1. triclinic BaCs2O2 (P-1, no. 2): r2SCAN formation energy -1.74 eV per atom
2. IrCo6 (R-3m): r2SCAN formation energy 0.03 eV per atom
3. spinel ZnGa2O4 (Fd-3m), +1% biaxial strain in the (001) plane: PBEsol (remark: doubtful) hole mass (harmonic mean over directions) 1.628 m_e
4. monoclinic KSbI4 (C2/m, no. 12), (100) in-plane biaxial strain of -0.75%: rev-vdW-DF2 volume 42.3 Å³ per atom